PBEsol gives NbAlMo6 (P4/mmm) (+4.5% biaxial strain in the (001) plane) a density of states within about 0.2 eV of the Fermi energy of 1.064 states/eV per atom, a strain-induced change in total energy of 64.42 meV/atom and a direction-averaged in-plane stress σip (positive for tension) of 13.67 GPa.
OFR2 gives tetragonal ordered Mg3Ga0.5Al0.5 (P4/mmm, no. 123) a density of states within about 0.2 eV of the Fermi energy of 0.388 states/eV per atom.
AM05 gives γ′-Pt3Al (+1% (111) biaxial strain) a density of states within about 0.2 eV of the Fermi energy of 0.696 states/eV per atom and an average electron speed at the Fermi level of 3.807 10⁵ m/s.
optPBE-vdW predicts that Ni2PdSn4 (R-3m) has a density of states within about 0.2 eV of the Fermi energy of 0.400 states/eV per atom.
TPSS gives cubic PdCo4Ag (F-43m, no. 216) a density of states within about 0.2 eV of the Fermi energy of 1.323 states/eV per atom, a DOS spin polarization near EF of -79.07 % and a highest spin moment of any atom of 1.809 Bohr magnetons.
r²SCAN gives La2RhIn4Pb2 (I4/mmm) (on the lattice of La2RhIn4Ge2) a density of states within about 0.2 eV of the Fermi energy of 0.341 states/eV per atom, a VRH shear modulus G of 39.33 GPa, a Hill-averaged Young's modulus of 104.7 GPa, an elastic stiffness coefficient c11 of 167.7 GPa, an elastic stiffness coefficient c12 of 75.21 GPa and an elastic stiffness coefficient c13 of 63.57 GPa.
HSE06+D3(BJ) gives SnSeTe (Immm) (at 4.5 GPa) a density of states within about 0.2 eV of the Fermi energy of 0.086 states/eV per atom.
r2SCAN+D3(BJ) gives monoclinic Hf2VS2Se4 (Cm, no. 8) (-1% (001) biaxial strain) a density of states within about 0.2 eV of the Fermi energy of 0.359 states/eV per atom, a DOS spin polarization near EF of 66.48 %, a highest spin moment of any atom of 1.409 Bohr magnetons, a strain-induced change in total energy of 1.983 meV/atom and a direction-averaged in-plane stress σip (positive for tension) of -1.301 GPa.
r2SCAN+rVV10 gives monoclinic La2Pd4Pt2Ga (C2/m, no. 12) a density of states within about 0.2 eV of the Fermi energy of 0.371 states/eV per atom.
v2-sregTM gives hexagonal CoIr3Ge2 (P-6m2, no. 187) (at 6 GPa) a density of states within about 0.2 eV of the Fermi energy of 0.587 states/eV per atom.
MS1 gives trigonal Sn3S3Se2Te (P3m1, no. 156) a density of states within about 0.2 eV of the Fermi energy of 0.140 states/eV per atom.
rev-vdW-DF2 predicts that orthorhombic Mo2RhPt (Cmmm, no. 65) has a density of states within about 0.2 eV of the Fermi energy of 0.762 states/eV per atom and an average electron speed at the Fermi level of 4.529 10⁵ m/s.
MS2 gives HfN (P-62m) (-1.5% biaxial strain in the (0001) plane) (remark: doubtful: the average over energy may be far from the value at the Fermi level itself, and can even change the other way) a density of states within about 0.2 eV of the Fermi energy of 0.528 states/eV per atom.
HSE06 predicts that monoclinic Ag7Cu3 (C2/m, no. 12) (at 4 GPa) has a density of states within about 0.2 eV of the Fermi energy of 0.227 states/eV per atom.
PBEsol gives trigonal Ir2Rh3Ag (P3m1, no. 156) (uniaxially strained by +1.5% along [0001]) a density of states within about 0.2 eV of the Fermi energy of 1.237 states/eV per atom, a strain-induced change in total energy of 3.077 meV/atom and an axial stress under uniaxial loading (tensile positive) of 4.657 GPa.
r2SCAN+D3(BJ)-ATM predicts that BaPdS2O (Cmcm) has a density of states within about 0.2 eV of the Fermi energy of 0.441 states/eV per atom.
WC predicts that cubic V2CrFe (Fm-3m, no. 225) (shear strain of +3% between the [110] and [001] directions) has a density of states within about 0.2 eV of the Fermi energy of 0.490 states/eV per atom and an average electron speed at the Fermi level of 2.762 10⁵ m/s.
HSE06 gives rhombohedral Ni2Cu2Zn (R-3m, no. 166) a density of states within about 0.2 eV of the Fermi energy of 0.366 states/eV per atom, a DOS spin polarization near EF of -43.02 % and a highest spin moment of any atom of 0.956 Bohr magnetons.
r²SCAN predicts that La4AuAg2In (R-3m) has a density of states within about 0.2 eV of the Fermi energy of 0.816 states/eV per atom.
r²SCAN gives tetragonal Ti3In (I4/mmm, no. 139) a density of states within about 0.2 eV of the Fermi energy of 0.797 states/eV per atom and an average electron speed at the Fermi level of 2.711 10⁵ m/s.
PBEsol gives CoSi (C2/m) a density of states within about 0.2 eV of the Fermi energy of 0.487 states/eV per atom, a VRH shear modulus G of 114.0 GPa, a Hill-averaged Young's modulus of 290.2 GPa, a νH of 0.272, a longitudinal wave speed cL in a polycrystal of 7.619 km s⁻¹ and a polycrystalline shear wave velocity of 4.261 km s⁻¹.
r²SCAN gives La2TaPt4Si3 (P-4m2) (on the lattice of Ca2TaPt4Si3) a density of states within about 0.2 eV of the Fermi energy of 0.573 states/eV per atom, a VRH shear modulus G of 55.41 GPa, a Hill-averaged Young's modulus of 151.8 GPa, an elastic stiffness coefficient c11 of 274.9 GPa, an elastic stiffness coefficient c12 of 126.0 GPa and an elastic stiffness coefficient c13 of 172.2 GPa.
PBEsol predicts that NbRu3 (P63/mmc) has a density of states within about 0.2 eV of the Fermi energy of 1.347 states/eV per atom, a VRH shear modulus G of 98.69 GPa, a Hill-averaged Young's modulus of 266.2 GPa, an elastic stiffness coefficient c11 of 395.7 GPa, an elastic stiffness coefficient c12 of 260.1 GPa and an elastic stiffness coefficient c13 of 209.2 GPa.
HSE06 gives monoclinic ordered Ba0.5Ca0.5Mn2As2 (Pm, no. 6) (-1% (001) biaxial strain) a density of states within about 0.2 eV of the Fermi energy of 0.234 states/eV per atom, a DOS spin polarization near EF of 21.27 % and a highest spin moment of any atom of 4.089 Bohr magnetons.
LDA gives tetragonal RuPt (P4/mmm, no. 123) a density of states within about 0.2 eV of the Fermi energy of 1.296 states/eV per atom and an average electron speed at the Fermi level of 4.986 10⁵ m/s.
BLYP gives orthorhombic ordered In0.5Al1.5NP (Cmm2, no. 35) a density of states within about 0.2 eV of the Fermi energy of 0.092 states/eV per atom.
BEEF-vdW predicts that cubic SrMoS3 (Pm-3m, no. 221) (at 1.5 GPa) has a density of states within about 0.2 eV of the Fermi energy of 0.551 states/eV per atom.
HSE12s predicts that PtTaNbTe6 (Cm) (-1.5% biaxial strain in the (001) plane) has a density of states within about 0.2 eV of the Fermi energy of 0.199 states/eV per atom.
LDA gives orthorhombic HgSnS (Cmcm, no. 63) (at 0.5 GPa) a density of states within about 0.2 eV of the Fermi energy of 0.105 states/eV per atom.
r²SCAN gives NbW2Ge2Si4 (Fmm2) (-2.25% uniaxial strain along [010], other dimensions held) a density of states within about 0.2 eV of the Fermi energy of 0.267 states/eV per atom, a strain-induced change in total energy of 11.38 meV/atom and an axial stress under uniaxial loading (tensile positive) of -11.76 GPa.
HSE06 gives PtCo2Ge4 (R-3m) a density of states within about 0.2 eV of the Fermi energy of 0.340 states/eV per atom.
PBEsol predicts that orthorhombic Pd2PtCo5 (Cmmm, no. 65) has a density of states within about 0.2 eV of the Fermi energy of 1.100 states/eV per atom, a DOS spin polarization near EF of -68.87 % and a highest spin moment of any atom of 1.836 Bohr magnetons.